Calculated properties

Crystal, Space group, Case, Theory, Remark, Result
SrYZn2Ga2, P-3m1, -, SevenNet-l3i5 (machine-learned potential), -, bulk modulus B 49 GPa
Au2CdSnS3Se, Cm, -, DFT-HSE06, -, mean atomic volume 26 Å^3/atom
Lu2AlSi2, Immm, on the lattice of Hf2AlSi2, DFT-HSE06, -, computed E_gap 0.0 eV
ZrTiMoPd, F-43m, at the lattice parameters of ZrTiMoCu, DFT-HSE06, -, density of states N(E) averaged over approximately E_F ± 0.2 eV 0.344 states/eV per atom; average Fermi velocity 4.829 10⁵ m/s
NiAu3, P4/mmm, -3% biaxial strain in the (001) plane, rev-vdW-DF2, -, density of states N(E) averaged over approximately E_F ± 0.2 eV 0.617 states/eV per atom; average Fermi velocity 5.104 10⁵ m/s
AsRhF6, R-3, -, DFT-HSE06, -, computed min. direct gap 3.544 eV
Cu2FeSiS4, I-42m, -, DFT-PBEsol, not the ground state; without LO-TO splitting, highest Γ-point phonon frequency 474 cm^-1
LaYO3 (lanthanum yttrium oxide), P-3m1, -1% [0001] uniaxial strain, DFT-r2SCAN, -, lowest zone-center optical phonon frequency (negative if imaginary) 73.99 cm^-1; average lattice thermal conductivity at 300 K 3.400 W/m-K; κ_ph(300 K) perpendicular to the c axis 3.378 W/m-K; c-axis component of the lattice thermal conductivity tensor at 300 K 3.444 W/m-K; orientation-averaged phonon thermal conductivity at 300 K for isotopically pure material 3.401 W/m-K